Compound	Symmetry	Method	Energy of formation [eV per atom]
Ba3FeSn2O9	P-3m1	r2SCAN+U	-2.39
Ca2MgNi3As4	P-4m2	r2SCAN	-0.75